[ωB97M-V//PBE0-D3(BJ)] gas-phase reaction P(SH)3 → P(SH)2 + SH (remark: not checked against measurements): ΔH_diss(298 K) of the bond = 258.5 kJ mol⁻¹, free energy change ΔG for the reaction at 298 K, 1 bar = 211 kJ mol⁻¹, free energy change ΔG for the reaction at 500 K, 1 bar = 178 kJ mol⁻¹, free energy change ΔG for the reaction at 700 K, 1 bar = 146 kJ mol⁻¹
[ωB97M(2)//PBE0-D3(BJ)] gas-phase reaction InH2(NHtBu) → InH2 + NHtBu (remark: not checked against measurements): ΔH_diss(298 K) of the bond = 306.3 kJ mol⁻¹
[ωB97M(2)//PBE0-D3(BJ)] gas-phase reaction GaEt3(NMe3) → GaEt3 + NMe3 (remark: this method missed its lab check): ΔH_diss(298 K) of the bond = 87.1 kJ mol⁻¹
[ωB97M-V//PBE0-D3(BJ)] gas-phase reaction HfCp2I2 → HfCp2I + I (remark: not checked against measurements): ΔH_diss(298 K) of the bond = 293.4 kJ mol⁻¹, free energy change ΔG for the reaction at 298 K, 1 bar = 252 kJ mol⁻¹, free energy change ΔG for the reaction at 500 K, 1 bar = 224 kJ mol⁻¹, free energy change ΔG for the reaction at 700 K, 1 bar = 195 kJ mol⁻¹
[ωB97M(2)//PBE0-D3(BJ)] gas-phase reaction W(nPr)Cl5 → WCl5 + nPr (remark: spin-orbit coupling is treated only roughly): ΔH_diss(298 K) of the bond = 116.9 kJ mol⁻¹
[ωB97M(2)//PBE0-D3(BJ)] gas-phase reaction Ca(thd)2 → Ca(thd) + thd, thd: 2,2,6,6-tetramethyl-3,5-heptanedionato (remark: not checked against measurements): ΔH_diss(298 K) of the bond = 515.7 kJ mol⁻¹
[ωB97M-V//PBE0-D3(BJ)] gas-phase reaction ScCp2Et → ScCp2 + Et (remark: not checked against measurements): ΔH_diss(298 K) of the bond = 244.6 kJ mol⁻¹, free energy change ΔG for the reaction at 298 K, 1 bar = 183 kJ mol⁻¹, free energy change ΔG for the reaction at 500 K, 1 bar = 143 kJ mol⁻¹, free energy change ΔG for the reaction at 700 K, 1 bar = 104 kJ mol⁻¹
[ωB97M-V//PBE0-D3(BJ)] gas-phase reaction Ni(CO)3(thf) → Ni(CO)2(thf) + CO, thf: tetrahydrofuran (remark: this method missed its lab check): ΔH_diss(298 K) of the bond = 91.0 kJ mol⁻¹, free energy change ΔG for the reaction at 298 K, 1 bar = 48 kJ mol⁻¹, free energy change ΔG for the reaction at 500 K, 1 bar = 17 kJ mol⁻¹, free energy change ΔG for the reaction at 700 K, 1 bar = -14 kJ mol⁻¹
[CCSD(T)//PBE0-D3(BJ)] gas-phase reaction La(NH2)3 → La(NH2)2 + NH2 (remark: not checked against measurements): ΔH_diss(298 K) of the bond = 385.1 kJ mol⁻¹
[ωB97M-V//PBE0-D3(BJ) in PySCF] gas-phase reaction AsBr2 → AsBr + Br: ΔH_diss(298 K) of the bond = 246.2 kJ mol⁻¹
[PBE0-D3(BJ)] the gas-phase reaction Ni(CO)2 → Ni(CO) + CO (remark: this method missed its lab check): ΔH_diss(298 K) of the bond = 189.9 kJ mol⁻¹, reaction entropy ΔSr (298 K, 1 bar) = 132 J/(mol K)
[ωB97M-V//PBE0-D3(BJ)] the gas-phase reaction Hf(iBu)(OMe)3 → Hf(OMe)3 + iBu (remark: not checked against measurements): ΔH_diss(298 K) of the bond = 310.3 kJ mol⁻¹, free energy change ΔG for the reaction at 298 K, 1 bar = 243 kJ mol⁻¹, free energy change ΔG for the reaction at 500 K, 1 bar = 194 kJ mol⁻¹, free energy change ΔG for the reaction at 700 K, 1 bar = 146 kJ mol⁻¹
[r²SCAN-D4//PBE0-D3(BJ)] gas-phase reaction HfH4 → HfH3 + H (remark: not checked against measurements): ΔH_diss(298 K) of the bond = 320.9 kJ mol⁻¹
[r²SCAN-D4//PBE0-D3(BJ)] gas-phase reaction Ir(hfac)3 → Ir(hfac)2 + hfac, hfac: hexafluoroacetylacetonato (remark: not checked against measurements): ΔH_diss(298 K) of the bond = 342.4 kJ mol⁻¹
[r²SCAN-D4//PBE0-D3(BJ)] gas-phase reaction Ti(OH) → Ti + OH (remark: not checked against measurements; a ground state's spin is unsure): ΔH_diss(298 K) of the bond = 491.8 kJ mol⁻¹
[PBE0-D3(BJ)] gas-phase reaction InMe2(Me-amd) → InMe(Me-amd) + Me, Me-amd: N,N'-dimethylacetamidinato (remark: not checked against measurements): ΔH_diss(298 K) of the bond = 264.5 kJ mol⁻¹, reaction entropy ΔSr (298 K, 1 bar) = 159 J/(mol K)
[PBE0-D3(BJ)] the gas-phase reaction VCl → V + Cl (remark: a ground state's spin is unsure): ΔH_diss(298 K) of the bond = 457.5 kJ mol⁻¹, reaction entropy ΔSr (298 K, 1 bar) = 92 J/(mol K)
[r²SCAN-D4//PBE0-D3(BJ)] gas-phase reaction GaF3(py) → GaF3 + pyridine, py: pyridine (remark: this method missed its lab check): ΔH_diss(298 K) of the bond = 170.6 kJ mol⁻¹
[r²SCAN-D4//PBE0-D3(BJ)] gas-phase reaction Hf(OEt)4 → Hf(OEt)3 + OEt (remark: not checked against measurements): ΔH_diss(298 K) of the bond = 459.4 kJ mol⁻¹
[ωB97M-V//PBE0-D3(BJ)] gas-phase reaction Ir(allyl)(C2H4)2 → Ir(allyl)(C2H4) + C2H4 (remark: not checked against measurements): ΔH_diss(298 K) of the bond = 154.8 kJ mol⁻¹, free energy change ΔG for the reaction at 298 K, 1 bar = 102 kJ mol⁻¹, free energy change ΔG for the reaction at 500 K, 1 bar = 67 kJ mol⁻¹, free energy change ΔG for the reaction at 700 K, 1 bar = 33 kJ mol⁻¹
[CCSD(T)//PBE0-D3(BJ)] the gas-phase reaction MoH6 → MoH5 + H (remark: not checked against measurements): ΔH_diss(298 K) of the bond = 263.9 kJ mol⁻¹
[r²SCAN-D4//PBE0-D3(BJ)] gas-phase reaction ZrHCl3 → ZrHCl2 + Cl (remark: not checked against measurements): ΔH_diss(298 K) of the bond = 501.0 kJ mol⁻¹
[ωB97M(2)//PBE0-D3(BJ)] gas-phase reaction TeHCl → TeH + Cl (remark: spin-orbit coupling is treated only roughly): ΔH_diss(298 K) of the bond = 244.0 kJ mol⁻¹
[ωB97M(2)//PBE0-D3(BJ)] the gas-phase reaction PtCl2(cod) → PtCl2 + cod, cod: 1,5-cyclooctadiene (remark: not checked against measurements; spin-orbit coupling is treated only roughly): ΔH_diss(298 K) of the bond = 343.4 kJ mol⁻¹
[r²SCAN-D4//PBE0-D3(BJ)] the gas-phase reaction V(NCO)4 → V(NCO)3 + NCO (remark: not checked against measurements): ΔH_diss(298 K) of the bond = 353.0 kJ mol⁻¹
[ωB97M(2)//PBE0-D3(BJ)] gas-phase reaction SbH2(NHMe) → SbH2 + NHMe (remark: not checked against measurements): ΔH_diss(298 K) of the bond = 236.0 kJ mol⁻¹
[PBE0-D3(BJ)] the gas-phase reaction SiH2(AsH3) → SiH2 + AsH3 (remark: not checked against measurements; a species has a lower, rearranged form): ΔH_diss(298 K) of the bond = 99.7 kJ mol⁻¹, reaction entropy ΔSr (298 K, 1 bar) = 132 J/(mol K)
[ωB97M-V//PBE0-D3(BJ)] gas-phase reaction Co(CO)2(NO)(PEt3) → Co(CO)2(NO) + PEt3 (remark: this method missed its lab check; the functionals disagree widely; spin-contaminated): ΔH_diss(298 K) of the bond = 162.7 kJ mol⁻¹, free energy change ΔG for the reaction at 298 K, 1 bar = 106 kJ mol⁻¹, free energy change ΔG for the reaction at 500 K, 1 bar = 64 kJ mol⁻¹, free energy change ΔG for the reaction at 700 K, 1 bar = 23 kJ mol⁻¹
[ωB97M(2)//PBE0-D3(BJ)] the gas-phase reaction Ge(NMe2)2(OiPr)2 → Ge(NMe2)2(OiPr) + OiPr (remark: not checked against measurements): ΔH_diss(298 K) of the bond = 399.2 kJ mol⁻¹
[ωB97M(2)//PBE0-D3(BJ)] the gas-phase reaction CF → C + F: ΔH_diss(298 K) of the bond = 545.3 kJ mol⁻¹
[CCSD(T)//PBE0-D3(BJ)] gas-phase reaction TiCl3 → TiCl2 + Cl: ΔH_diss(298 K) of the bond = 437.7 kJ mol⁻¹
[r²SCAN-D4//PBE0-D3(BJ)] the gas-phase reaction SiHMe(OEt)2 → SiHMe(OEt) + OEt (remark: not checked against measurements): ΔH_diss(298 K) of the bond = 461.4 kJ mol⁻¹